First-principles data

Q: What does DFT-PBEsol give for Rh substituting for Pb in β-PbO2 (space group P42/mnm) (1 in 8) (remark: doubtful: the moment doesn't fit the electron count, so bands are partly filled on this k-mesh)?
A: The total spin magnetic moment of the cell is 1.263 μB and the largest on-site spin moment is 0.628 μB.

Task: estimate the DFT-HSE06 result for substitutional Sn on the Bi site in K₂AgBi intermetallic (space group Cmcm) (1 in 8).
Answer: total spin magnetic moment of the cell 1 μB and largest on-site spin moment 0.265 μB

Q: What does rVV10 give for substitutional Er on the Sn site in 4H-SnS₂ (1 in 8) (remark: doubtful)?
A: The total spin magnetic moment of the cell is 3.208 μB and the largest on-site spin moment is 2.821 μB.

Task: estimate the WC result for substitutional Ag on the Cd site in CdSnGe₂O₇ (space group Imma) (1 in 4).
Answer: total spin magnetic moment of the cell 1 μB and largest on-site spin moment 0.418 μB